saddle point for the gas-phase MoF6 + H2O2 → Mo(OOH)F5 + HF protonolysis reaction, on the singlet surface / ωB97X-D3(BJ) / imaginary frequency ν‡ (absolute value): 402 cm-1 / total Hirshfeld charge of the reactant 1 fragment: -0.06 e
amorphous In-Ga oxide (In:Ga = 1:1), O atom (bonded to 2 Ga; to 1 In and 2 Ga without the defect; 1.80 Å from the defect) at interstitial H (charge -1; as a hydroxyl; nearest metals Ga at 2.5 Å, In at 2.7 Å, Ga at 2.8 Å, In at 3.1 Å and Ga at 3.3 Å) / HSE06 on r²SCAN geometries (remark: such values missed their lab check; a learned potential made the glass; it may ionize in a larger cell; metals trap two of the electrons, and in HSE06 such forms are almost never as stable as charge +1; includes a lasting rearrangement of the glass) / ¹⁷O NMR quadrupolar coupling parameter C_Q: 4.61 MHz
oxidation in water of the germanium–hydrogen bond of GeH(GeH3)2-H, a cluster representing germanium, by H2O2, 1 further explicit water, etchant at 1 mol/L, one-step oxidation / ωB97M-V/SMD//B3LYP-D4 (remark: this method missed its lab check) / reactant-complex free energy at 25 °C, referenced to the free reactants: 28.4 kJ/mol / G(product complex) − G(separated reactants) at 25 °C: -336.2 kJ/mol
amorphous-phase In2O3, O atom (of a hydroxyl; neighbours In at 2.18 Å (which has 6 O), In at 2.18 Å (5 O), In at 2.57 Å (6 O); H at 0.970 Å; 0.97 Å from the defect) at interstitial H (charge +1; as a hydroxyl; nearest metals In at 2.6 Å, In at 2.6 Å, In at 2.8 Å, In at 2.8 Å and In at 3.5 Å) / HSE06 ΔSCF on r²SCAN geometries (remark: a learned potential made the glass; without the cell's charged background, about 0.2 eV higher per unit of positive charge) / core-electron binding energy shift ΔCEBE of O 1s from the O mean in the defect-free film: 2.38 eV
decomposition of surface-bound CH3OH to surface-bound CH2OH and H on Mo(110) with 2.7 coadsorbed CH2CHCH2 per nm², periodic surface cell of 1.12 square nanometres / r²SCAN+rVV10//rev-vdW-DF2 (remark: not checked against measurements) / ΔE of reaction with adsorbates at infinite separation: -0.49 eV
amorphous-phase InGaZnO4, O atom (bonded to 2 In and 1 Ga; 3.25 Å from the defect) at an O vacancy (charge 0; the missing O was bonded to 2 In, 1 Ga and 1 Zn; nearest metals Ga at 1.4 Å, In at 2.0 Å, Zn at 2.5 Å, In at 2.7 Å and Zn at 3.2 Å) / DFT-r2SCAN (remark: not checked against measurements; a learned potential made the glass; with the core hole its sign may differ) / initial-state O 1s core-level binding energy shift relative to the O average in the defect-free film: -0.29 eV / O 1s BE shift (initial state only, same atom, defective minus pristine): -0.19 eV
CNH2 adsorbed on Ru/Si-terminated CsCl-type RuSi(110) / rev-vdW-DF2 / shortest C–Si bond length between adsorbate and surface: 1.84 Å / shortest C–Ru bond length between adsorbate and surface: 2.02 Å / shortest N–Ru bond length between adsorbate and surface: 2.28 Å / adsorbate C–N bond length: 1.39 Å / adsorbate N–H bond length: 1.02 Å
a shorted capacitor of wurtzite Al0.67Sc0.33N (0001) between Mo(110) electrodes, 6 cation planes thick, ordered alloy with zigzag chains of the rarer cation, bcc Mo strained to fit the film, abrupt single-domain model / r²SCAN+rVV10 (remark: not checked against measurements) / mean bulk cation–anion polar displacement along the out-of-plane direction: 0.50 Å
self-trapped holes (a peroxide at charge +2) in amorphous In-Ga-Zn oxide (In:Ga:Zn = 2:1:2), on atoms within a few Å of an O site at the top of the valence band, originally bonded to In at 2.02 Å, In at 2.08 Å, Zn at 2.14 Å / HSE06 (relaxed in HSE06) (remark: a learned potential made the glass; not checked against measurements, and a related check on crystals missed; one site in one model; includes a lasting rearrangement of the glass) / effective electron correlation energy (U): -0.61 eV
I atom transfer from adsorbed SiH3I to the Si-terminated NiSi2(111) surface, leaving SiH3* / harmonic transition-state theory on RPBE//rev-vdW-DF2 (remark: the reactant is unbound in this method, so this means little) / log10(k1/s⁻¹), forward step, T = 200 °C: 7.0 / log10(k1/s⁻¹), forward step, T = 300 °C: 7.8 / log10(k1/s⁻¹), forward step, T = 400 °C: 8.4
OH-terminated amorphous HfO2 (6.7 OH nm⁻²), reaction HfCl4 → HfCl3* + Cl* at a full inhibitor layer of HCOOH (bound by HCOOH + OH* → CHO2* + H2O; 6.7 per nm²), less one molecule per cell,, 1.19 nm² periodic slab model / ωB97M-V//r²SCAN+rVV10 (remark: not checked against measurements; one patch of a glass that a learned potential made; other bonds change too) / reaction energy from the separated reactants to the adsorbed products: -2.03 eV
hydrolytic Ge–Si cleavage facilitated by aqueous ethylenediamine in a GeH2(SiH3)-SiH3 cluster representing SiGe, direct mechanism with no adduct intermediate, 3 additional explicit waters, etchant concentration 1 mol/L / ωB97M-V/C-PCM//B3LYP-D4 (remark: this method missed its lab check; the change with temperature is unreliable; rough, as its top isn't a saddle; ωB97M-V's barriers for Ge and SiGe are far above those from measured etch rates) / log10(k_Eyring/s⁻¹) per bond at 80 °C with 1 mol/L etchant: -10.7